Calculated properties

According to PBEsol on r2SCAN+rVV10 geometries, (001)-oriented polar orthorhombic Hf0.5Zr0.5O2 (space group Pca2_1) between short-circuited titanium-terminated TiN(111) electrodes (8 cation planes thick, ordered alloy, rock-salt TiN strained to fit the film, abrupt single-domain model, polarization counted from cubic fluorite, with Ti in place of all the outermost cations at its top interface) (remark: not checked against measurements; sensitive to spin) has a difference in average electron barrier height of the two interfaces (polarization up minus down) of -0.08 eV.
According to DD-RSH-CAM, a substitutional Re impurity at the Ga site (Re_Ga) in wurtzite GaN has a minimum Re–N interatomic distance in charge state +1 of 1.91 Å, a displacement of Re from the lattice site in charge state +1 of 0.16 Å, a minimum Re–N interatomic distance in charge state 0 of 1.98 Å and a displacement of Re from the lattice site in charge state 0 of 0.21 Å.
At the HSE06 level, a substitutional Mg impurity at the Si site (Mg_Si) in alpha-quartz SiO2 [P3221, trigonal] (net spin 0 μB at charge 0 and 1 μB at charge -1) (remark: it has rearranged away from the named sites) shows a mass-weighted atomic displacement between the relaxed 0 and -1 charge states of 13.57 amu^½ Å and a max. atomic displacement, 0/-1 of 1.48 Å.
At the HSE06 on r2SCAN geometries level, a Ga atom (neighbours O at 1.82, 1.86, 1.99 and 2.03 Å; nearest metal Ga at 2.81 Å; 1.82 Å from the defect) at an O vacancy (charge +1; the missing O was bonded to 3 Ga; nearest metals Ga at 1.6 Å, Ga at 1.8 Å, Ga at 2.1 Å, Ga at 3.2 Å and Ga at 3.9 Å) in amorphous In-Ga oxide (In:Ga = 1:5) (remark: a learned potential made the glass; this form is never the stable one in HSE06) shows a local s spin magnetization inside the PAW sphere of 0.035 electrons, a p-orbital spin population in the atom's PAW sphere of 0.052 electrons and a nd↑ − nd↓ in the atom's PAW sphere of 0.015 electrons.
According to r2SCAN, a Ga atom (bonded to 4 O at 1.83 to 1.86 Å) in non-crystalline InGaZnO4 (defect-free, quenched sample 5) (remark: such values missed their lab check; a learned potential made the glass) has a quadrupole interaction constant C_Q of the ⁷¹Ga nucleus of -9.0 MHz and an electric-field-gradient (EFG) asymmetry η of 0.81.
At the r2SCAN level, H interstitial in amorphous In-Ga-Zn-O (In:Ga:Zn = 1:4:1) (charge -1, as a hydroxyl whose O is bonded to Ga at 2.02 Å, In at 2.17 Å, Zn at 2.23 Å, with the next O 2.36 Å from H) (remark: a learned potential made the glass; this method's wavenumbers just missed their lab check) shows an O-H stretching frequency in the harmonic approximation of 3698 cm^-1, a d_O-H of 0.969 Å and a q_Bader(H) of 0.59 e.
According to r2SCAN+rVV10, Yb-doped layered hexagonal AlN (4.17% of cation sites, layers held flat) (stress-free, one quasi-random Al46Yb2N48 cell) has an effective coordination number of Al of 4.6, a mean bond length around Al of 1.950 Å, an effective coordination number of Yb of 4.9, a mean bond length around Yb of 2.156 Å, an effective coordination number of N of 4.6 and a mean bond length around N of 1.955 Å.
At the RPBE ΔSCF on r2SCAN+rVV10 geometries level, a surface Al atom (bonded to 6 Ru and 2 Al, and to O of the adsorbate; level with the adsorbate-free surface's top heavy atom; one of 2 alike) beside reacted H2O2 (split into 2 × OH (on Al and Ru)) on bare RuAl(110) (coverage 1.00 per nm²) (remark: its lab check passed, but had no case like this; other products may be lower) shows an Al 2p3/2 binding energy shift relative to the substrate peak of 0.67 eV.